First-principles data

bare Co(0001), surface Co atom (bonded to 9 Co, and to Si of the adsorbate; 0.1 Å above the adsorbate-free surface's top heavy atom; one of 2 alike) beside reacted SiHMe3 (split into C3H9Si (on Co) and H (on Co)), coverage 1.19 per nm²
functional: r2SCAN ΔSCF on r2SCAN+rVV10 geometries
remark: its lab check passed, but had no case like this; its calibration, in a metal, may not carry over; other products may be lower; about the mean of a spin-split line
Co 2p3/2 XPS peak position on a Fermi-referenced binding-energy scale calibrated with one measured line: 778.29 eV

Si-terminated bare CoSi2(111) surface (outermost trilayer Si-Co-Si), surface Co atom (bonded to 6 Si, and to C and Al of the adsorbate; level with the adsorbate-free surface's top heavy atom) beside intact adsorbed AlEt3, coverage 0.91 per nm²
functional: PBEsol ΔSCF on r2SCAN+rVV10 geometries
remark: its lab check passed, but had no case like this; its calibration, in a metal, may not carry over; at best metastable, as a reacted form is lower
Co 2p3/2 XPS peak position on a Fermi-referenced binding-energy scale calibrated with one measured line: 778.50 eV